First-principles data

Q: What does r2SCAN+rVV10 give for AlMe2(OiPr) adsorbed on hydroxylated monoclinic HfO2(-111), with 2.3 terminal OH, 2.3 bridging OH and 2.3 H2O per nm² (coverage 0.76 × 10¹⁴ cm⁻², molecular state)?
A: The shortest adsorbate–surface O–Hf distance is 2.20 angstrom, the shortest adsorbate–surface Al–O distance is 1.86 angstrom, the largest Al-O bond length change upon adsorption is 0.140 angstrom, the largest C-O bond length change upon adsorption is 0.028 angstrom and the largest Al-C bond length change upon adsorption is 0.026 angstrom.

Q: What does PBE0-D3(BJ)//ωB97X-D3(BJ) give for the gas-phase dissociative ionization e⁻ + Co(CO)2(NO)(CNMe) → Co(CO)2(CNMe)⁺ + NO + 2 e⁻ (CNMe: methyl isocyanide) (remark: not checked against measurements)?
A: The thermodynamic threshold energy at 0 K is 8.01 eV.

Q: What does DFT-PBEsol give for wurtzite GaN with 33.3% In on the cation sublattice (film orientation (0001), -3% biaxial strain, single quasi-random Ga32In16N48 supercell, mono-domain) (remark: the same calculation in r2SCAN+rVV10 missed its lab check)?
A: The effective piezoelectric coefficient d33,f of a clamped film along the film normal is 1.51 pm/V.

Q: What does LAK on r2SCAN geometries give for an H atom (neighbours Zn at 1.66 Å (which has 3 O), In at 2.07 Å (4 O); nearest O at 2.76 and 2.86 Å) at an O vacancy holding one H (charge +1; as H on metal; the missing O was bonded to 1 In, 1 Ga and 1 Zn; nearest metals Zn at 1.8 Å, In at 2.2 Å, Ga at 2.7 Å, Zn at 3.3 Å and Zn at 3.7 Å) in amorphous InGaZnO_x (In/Ga/Zn molar ratio 1/3/2) (remark: such values missed their lab check, which had only other elements; a learned potential made the glass)?
A: The ²H QCC (C_Q) is 0.057 MHz and the electric-field-gradient (EFG) asymmetry η is 0.27.

Q: What does r2SCAN+rVV10 give for one He atom in amorphous AlN (at one cell's bottleneck, in a ring of 5 Al and 5 N atoms, centred 1.12 Å from the nearest atom of the undisturbed glass, closest contact He to N 2.02 Å, at the transition state) (remark: a learned potential made the glass; bonds of the glass change)?
A: The Bader charge on He is -0.08 e, the displacement of the most displaced atom of the amorphous host is 1.06 angstrom and the energy cost of deforming the glass is 1.16 eV.

Q: What does CCSD(T) with measured sublimation enthalpies give for the reaction Ru(acac)2(CO)2(g) + 25/2 O2(g) → Ru(s) + 12 CO2(g) + 7 H2O(g) (acac: acetylacetonate)?
A: The enthalpy of reaction at 298 K is -55.53 eV.

Task: estimate the r2SCAN+rVV10 on rev-vdW-DF2 geometries result for an ordered monolayer of the thiol C10H5F17S (R-SH → RS* + H*, R = 1H,1H,2H,2H-perfluorodecyl, H* on a surface anion) on bare monoclinic ZrO2(-111) substrate (remark: not checked against measurements; a small difference, which magnifies errors; at one density or more, protons moved, so the layer isn't quite the equation's product).
Answer: differential reaction energy per molecule from 2.25 to 3.38 molecules/nm² (negative = favorable) -1.7 eV

Q: What does optB88-vdW//r2SCAN+rVV10 give for the reaction Ru(EtCp)(NC4H4) → C11H12NRu* + H* (by C-H scission; Ru(EtCp)(NC4H4) = (ethylcyclopentadienyl)(pyrrolyl)ruthenium) on bare W(110) (1.13 nm² cell) (remark: not checked against measurements)?
A: The reaction energy to the adsorbed products, relative to the separated reactants is -4.36 eV.

Task: estimate the DFT-PBEsol result for the band of the bend of OH bonded to Si (mixed with the Si-O stretch of OH bonded to Si; motion of the slab's own bonds; the lower in wavenumber of 2 such; one mode per cell) at the reacting site before the step O-SiHCl2* + H2O → O-SiHCl(OH)* + HCl (earlier: SiHCl3 binds at O-H and loses Cl as HCl) on amorphous SiO2 with 4.1 OH per nm² (1.5 nm² cell) (remark: not checked against measurements; one small patch, and a learned potential made the glass; rough, from few k-points).
Answer: in-plane IR intensity per cell (x + y) 39 km/mol

Q: What does HSE06 on r2SCAN+rVV10 geometries give for t-phase Hf0.5Zr0.5O2 (space group P42/nmc) (in-plane lattice fixed to the polar phase's (101) plane at 0% biaxial strain, most stable orientation of this phase, one Hf16Zr16O64 special quasirandom structure) (remark: not checked against measurements)?
A: The calculated band-gap energy is 6.0 eV.

Task: estimate the RPBE ΔSCF on r2SCAN+rVV10 geometries result for a surface Si atom (bonded to 4 Ni and Si, and to F of the adsorbate; 0.1 Å above the adsorbate-free surface's top heavy atom) beside reacted hexafluorobutadiene (split into C4F5 (on Ni and Si) and F (on Si)) on pristine NiSi(010) in the Pnma setting with b as the smallest lattice parameter (surface concentration Γ = 0.89 nm⁻²) (remark: its lab check passed, but had no case like this; the thin slab distorts; the surface is metastable, as it has a lower form; other products may be lower).
Answer: silicon 2p3/2 electron binding energy below the Fermi level after calibration against a single experimental peak 100.24 eV and Si 2p3/2 binding energy shift relative to the substrate peak 0.57 eV

Task: estimate the PBEsol (partly with r2SCAN force constants) + T-matrix and Boltzmann transport result for Si_In in zincblende InP (N_defect = 1e20 cm^-3, charge state +1, free-carrier scattering omitted) (remark: the same calculation in r2SCAN missed its lab check on dopants that give free carriers; the defect's scattering is probably a little low).
Answer: thermal conductivity (lattice part, 200 K) 37.3 W/(m·K), thermal conductivity (lattice part, 400 K) 20.1 W/(m·K) and thermal conductivity (lattice part, 600 K) 13.1 W/(m·K)